β-PbF2(111), reaction Pb* + 2 F* + 2 SiBr4(g) → Pb vacancy + PbBr2(g) + 2 SiFBr3(g) at a top Pb atom (originally bonded to 7 F), 1.35 nm² cell
functional: RPBE//r2SCAN+rVV10
remark: r2SCAN+rVV10 missed its lab check on which materials etch; may include a rearrangement of the surface; the vacancy's form may be peculiar to r2SCAN+rVV10
overall ΔE per removed atom: 0.89 eV

h-BN-like GaN with 33.3% Gd substitution on the cation sublattice, layers constrained to be planar, in-plane lattice fixed to that of wurtzite (0001) at 0% biaxial strain, one Ga32Gd16N48 special quasirandom structure
functional: HSE06 on r2SCAN+rVV10 geometries
remark: not checked against measurements
relative energy (wurtzite film = 0): 353.1 meV per formula unit

gaseous MnCl3, name: manganese trichloride
functional: binary-encounter-Bethe (BEB) theory on G0W0 levels//ωB97X-D3(BJ)
remark: not checked against measurements
⟨σ_ion v⟩ for Maxwellian electrons at kT_e = 2 eV: 2.1e-16 m³/s
⟨σ_ion v⟩ for Maxwellian electrons at kT_e = 3 eV: 2.2e-15 m³/s
⟨σ_ion v⟩ for Maxwellian electrons at kT_e = 5 eV: 1.6e-14 m³/s
⟨σ_ion v⟩ for Maxwellian electrons at kT_e = 10 eV: 9e-14 m³/s

zinc blende AsGa [No. 216], Ga-Te pair (Ga_As–Te_As), charge 0, spin 1/2, about Cs symmetry, nucleus: Ga with 4 As at 2.46 Å, 6.18 Å from the atom with the most spin
functional: PBEsol on HSE06 geometries
spin-up minus spin-down electron count in the atom's Voronoi cell: 0.022 electrons

4H-CSi, Ga-C pair (Ga_Si–C_i), 4H polytype, charge 0, spin 1/2, on the quasi-cubic site of Si, about Cs symmetry, nucleus: Ga with 5 C at 1.96 to 2.21 Å, part of the defect, 2.2 Å from the atom with the most spin
functional: PBEsol on HSE06 geometries
e²qQ/h for ⁶⁹Ga: 65.2 MHz
spin-up minus spin-down electron count in the atom's Voronoi cell: 0.000 electrons

reaction Ni(CH2CHCH2)Cp(g) + 5/2 SiH2Cl2(g) → NiSi2(s) + CpH(g) + 1/2 SiCl2(g) + 3/2 C2H2(g) + H2(g) + 4 HCl(g)
functional: CCSD(T) with measured sublimation enthalpies and rev-vdW-DF2's formation energy of the solid
enthalpy change of the reaction at 298 K: 5.20 eV

YAG (Y3Al5O12) [Ia-3d], Br on O's site
functional: r2SCAN
local magnetic moment on the Br atom in charge state +2, within its PAW sphere: 0.07 μB

clean hexagonal La2O3(0001) slab, ordered monolayer of the alcohol C8H18O (R-OH → RO* + H*, R = octyl, H* on a surface anion)
functional: BEEF-vdW on rev-vdW-DF2 geometries
remark: not checked against measurements; a small difference, which magnifies errors; at one density or more, includes a rearrangement of the surface
energy change per molecule added on taking the packing density from 2.99 to 3.74 per nm² (negative if energy is released): -1.1 eV
energy change per molecule added on taking the packing density from 3.74 to 4.99 per nm² (negative if energy is released): 0.2 eV

pre-reactive complex for the silylation reaction InF3 + SiH2Cl2 → In(SiHCl2)F2 + HF in the gas phase, multiplicity: singlet
functional: PBE0-D3(BJ)//ωB97X-D3(BJ)
remark: not checked against measurements
enthalpy relative to the separated reactants at 298 K: -56.9 kJ mol⁻¹

the reaction CH2C(O)CHCC* + O* → CHC(O)CHCC* + OH* on Rh(100)
functional: RPBE//rev-vdW-DF2
remark: not checked against measurements
reaction energy at infinite separation of the adsorbed species: 0.27 eV

CaF2 [Fm-3m], Na on Ca's site next to a vacancy of F, charge 0, atom: Na with 7 F at 2.28 to 2.40 Å, part of the defect
functional: r2SCAN
Na Bader charge q (ground state): 0.90 e

ALD surface step HCOOH* + F* → HCOO* + HF* on Mo(321) with 10.8 nm⁻² of preadsorbed F, 1.11 nm² surface supercell
functional: optB88-vdW//rev-vdW-DF2
remark: the same calculation in rev-vdW-DF2 missed its lab check on clean surfaces' barriers
barrier height from the separately adsorbed reactants: 0.85 eV
reverse activation barrier from the separately adsorbed products: 0.68 eV

slab model of the monoclinic Hf0.5Zr0.5O2 (001) surface (P21/c, free-standing, 6 cation layers), Hf and Zr in alternate planes, 2×1 cell, bare, doped with 2 N for O and 1 O vacancy per 53 Å² cell, dopants in the middle layers
functional: r2SCAN+rVV10
remark: not checked against measurements; the doped film is only metastable
average number of cation neighbors of N: 4
average N bond length: 2.160 Å
average Bader charge of N: -1.71 e
shortest distance from O vacancy to N: 2.26 Å
d_min(N–N): 3.83 Å
mean per-bond change in bond vector at large distances from the dopants: 0.04 Å

β-Si3N4(0001) with surface densities of 6.0 nm⁻² for NH2 and 6.0 nm⁻² for NH, band of the scissor of NH2 bonded to Hf (2 modes per cell) at the reacting site after the step N-Hf(NH2)(NEtMe)2* + NH3 → N-Hf(NH2)2(NEtMe)* + HNEtMe (earlier: Hf(NEtMe)4 binds at N-H and loses NEtMe as HNEtMe, then NH3 replaces the grafted group's NEtMe with NH2, releasing HNEtMe), 1.5 nm² supercell
functional: rev-vdW-DF2
remark: not checked against measurements; the product may have lower forms
absolute IR intensity A per cell (E-field perpendicular to the surface): 23 km/mol

SiO2 (amorphous, surface OH: 4.1 nm⁻²), band of the Si-O stretch of OH bonded to Si (the lower in wavenumber of 2 such; one mode per cell) at the reacting site before the step O-H* + O-Hf(C5H5)(NMe2)2* → (O)2Hf(C5H5)(NMe2)* + HNMe2 (earlier: HfCp(NMe2)3 binds at O-H and loses NMe2 as HNMe2), 1.5 nm² supercell
functional: rev-vdW-DF2
remark: not checked against measurements; one small patch, and a learned potential made the glass
absolute IR intensity A per cell (E-field perpendicular to the surface): 1.2 km/mol

loss of one H atom from adsorbed N2H4 to the Ru(0001) surface, leaving NH2NH* and H*, at an oxygen precoverage of 5.9 atoms per nm², 1.02 nm² surface supercell
functional: harmonic transition-state theory on r2SCAN+rVV10//rev-vdW-DF2
remark: the same calculation in rev-vdW-DF2 missed its lab check on clean surfaces' barriers; any barrier to entering the layer is left out
log10(reaction probability per collision from the gas) at 300 °C, site blocking by the layer ignored: 0.0

polar o-Hf0.5Zr0.5O2 co-doped on the cation sublattice with Y (6.25%) and Ta (6.25%), (001) film with ε_xx = ε_yy = 0% in the film plane, one Hf14Zr14Y2Ta2O64 SQS supercell, homogeneous reversal, former spacer layers carrying the polarization afterwards and former polar layers acting as spacers
functional: r2SCAN+rVV10
remark: this method missed its lab check; real films switch at far lower fields
theoretical intrinsic coercivity from the steepest slope of the polarization-reversal path, forward: 12.4 MV/cm
backward intrinsic coercive field (maximum-slope estimate from the switching path): 12.1 MV/cm

Be-Sn co-doped wurtzite AlN with 16.7% Be and 16.7% Sn on the cation sites, cell relaxed to zero stress, single Al32Be8Sn8N48 SQS, all units switched together via the layered hexagonal phase
functional: PBEsol
remark: the same calculation in r2SCAN+rVV10 missed its lab check; real films switch at far lower fields
theoretical intrinsic coercivity from the steepest slope of the polarization-reversal path, forward: 26.2 MV/cm
backward intrinsic coercive field (maximum-slope estimate from the switching path): 25.2 MV/cm

Si at the coincidence interface of Cu(111) with Ta-terminated rock-salt TaN(111), one solute atom per 0.72 nm², matched at 13:9 surface cells, rotated by 13.9°, TaN strained by -2.3% and -2.3%
functional: RPBE
remark: the same calculation in r2SCAN missed its lab check; an idealized interface, with no sites tried inside the TaN; the partner has distorted; the conductor would break within itself first
Rice-Wang change in work of separation per solute atom, solute on the TaN fracture surface (negative if embrittling): 0.08 eV

wurtzite InN [No. 186], vanadium substitutional on In, q = +2, without phonon-carrier scattering, orientational average
functional: HSE06 (partly with r2SCAN force constants) + T-matrix and Boltzmann transport
remark: the same calculation in r2SCAN missed its lab check on dopants that give free carriers; the defect's scattering is probably a little low; the change in the bonds probably reaches beyond the atoms calculated; from a small supercell, whose images affect the defect strongly
phononic thermal conductivity at room temperature with 1 × 10¹⁷ defects per cubic centimeter: 132 W/mK
phononic thermal conductivity at room temperature with 1 × 10¹⁸ defects per cubic centimeter: 128 W/mK
lattice thermal conductivity κ_l (300 K, 1e19 defects/cm³): 108 W/mK
phononic thermal conductivity at room temperature with 1 × 10²⁰ defects per cubic centimeter: 63.8 W/mK
lattice part of the thermal conductivity at room temperature with 1 × 10²¹ defects per cm³: 25.9 W/mK

substrate-free GeO2 film (tetragonal rutile, P42/mnm) with (101) orientation and 6 layers of cations, 2×1 cell, 2 × (O → 2 F) on each face, 46 Å² cell
functional: r2SCAN+rVV10
remark: not checked against measurements
mean F–cation distance for F atoms bonded to 1 cation at the surface: 1.71 Å
mean net atomic charge from Bader analysis for surface fluorine bound to 1 cation: -0.68 e
average surface M–F_2c bond length: 1.92 Å
average Bader charge of surface F_2c: -0.74 e
average surface M–O_2c bond length: 1.78 Å
average Bader charge of surface O_2c: -1.19 e

the reaction H2* + Cl* → HCl* + H* on Al/Sc-terminated Al3Sc(111) precovered with 8.6 Cl per nm², 1.16 nm² cell
functional: optB88-vdW//rev-vdW-DF2
remark: not checked against measurements
reaction energy at infinite separation of the adsorbed species: 0.88 eV

anatase TiO2 (I41/amd) with H/(H+O) = 0.781% (4.6×10²⁰ cm⁻³), periodically doped with neutral impurities, r2SCAN cell parameters from before doping, excluding SOC
functional: TASK on r2SCAN geometries
remark: not checked against measurements
free electrons per dopant: 1

a single Al adatom at a B step (with a triangular microfacet), with Ge in every second site of its edge, of Al(111)
functional: transition-state theory on r2SCAN+rVV10
remark: this method missed its lab check on barriers; the adatom is metastable, as it's lower once it enters or rearranges the surface; the added element's arrangement is assumed
per-path rate constant for hopping along the foot of the step at 25 °C: 2.1e+07 s⁻¹
per-path rate constant for hopping along the foot of the step at 100 °C: 2.3e+08 s⁻¹
per-path rate constant for hopping along the foot of the step at 250 °C: 3.5e+09 s⁻¹
per-path rate constant for hopping along the foot of the step at 400 °C: 1.6e+10 s⁻¹

N6Ta5 [No. 193], Pt substitutional on Ta (Pt_Ta), most favorable crystallographically distinct site
functional: PBEsol on r2SCAN geometries
remark: not checked against measurements
defect formation energy of dissolved Pt, chemical potentials fixed by bulk Pt and bulk Ta: 5.13 eV

Al3Ni2 [No. 164], W-vacancy pair (W_i–v_Ni), in a hole beside the vacant site
functional: r2SCAN + defect scattering theory
remark: not checked against measurements
isotropic average of the dilute-limit defect resistivity per at.%: 52.9 μΩ cm per at.%
dilute-limit defect resistivity per at.% for current along a: 41.7 μΩ cm per at.%
Δρ_0,c per at.% in the dilute limit: 75.3 μΩ cm per at.%

AlI/Al-terminated θ-CuAl2(001) with 15.7 Al nm⁻² preadsorbed, 1.46 nm² surface supercell
functional: optB88-vdW//rev-vdW-DF2
remark: the same calculation in rev-vdW-DF2 missed its lab check on clean surfaces; the surface itself rearranges
chemisorption or physisorption energy (negative if bound): -1.97 eV
adsorption energy penalty vs. the clean surface (positive = weaker binding): -0.10 eV

Al8SbAs7 [F-43m], interstitial Cu, an ordered alloy
functional: r2SCAN with HSE06 band edges + a hydrogenic model with r2SCAN's band mass
remark: a lower state may be missing; less sure for a partly filled d or f shell
(+1/0) donor level above the valence band: 1.62 eV
(+1/0) donor level below the conduction band: 0.03 eV

regular Hf-O bond near the interface of HfO2-covered GaAs(110), 1.8 Å into the amorphous HfO2 from interface 1, the upper (110) face of GaAs against HfO2, total charge 0, reaction: Hf-O + H2 → Hf-H + H-O
functional: r2SCAN+rVV10
remark: one path at one site in one model; not checked against measurements
E_TS − E(site⁰) − E(H2, gas): 1.39 eV

transition state of the gas-phase ligand exchange Rh(C2H4)2(acac) + SiH3N(CH3)2 → Rh(N(CH3)2)(C2H4)2 + SiH3OC(CH3)(CHC(CH3)(O)), singlet path, step 1 of 2; acac: acetylacetonate
functional: ωB97X-D3(BJ)
r(Si–O) for the bond made in the reaction: 1.83 Å
silicon-oxygen bond order from Mayer analysis for the bond that the reaction forms: 0.66

pristine copper (111) substrate, surface Cu atom (bonded to 9 Cu, and to C of the adsorbate; 0.1 Å above the adsorbate-free surface's top heavy atom; one of 3 alike) beside the adsorbed product of the step Pt(MeCp)Me3 → Pt(MeCp)Me2* + Me*, adsorbed at an areal density of 1.14/nm²
functional: r2SCAN ΔSCF on r2SCAN+rVV10 geometries
remark: its lab check passed, but had no case like this; the product may have lower forms
Cu 2p3/2 binding energy (referenced to the Fermi level, calibrated to one measured line): 932.64 eV
Cu 2p3/2 core-level shift with respect to the substrate line: -0.16 eV
initial-state component of the Cu 2p3/2 binding energy shift with respect to the substrate line: -0.19 eV
final-state term of ΔE_B(Cu 2p3/2) relative to the substrate peak: 0.03 eV

Al2Pt [No. 225], Ar_i migration, Ar kicks out a host Pt in its rest configuration, highest-energy saddle point for 3D diffusion, 2×Pt and 4×Al around Ar, displaced host Al
functional: r2SCAN
minimum Ar-Pt distance: 2.55 Å
minimum Ar-Al distance: 2.99 Å
off-center displacement of Ar from the vacancy at the nearest ideal Al site: 1.19 Å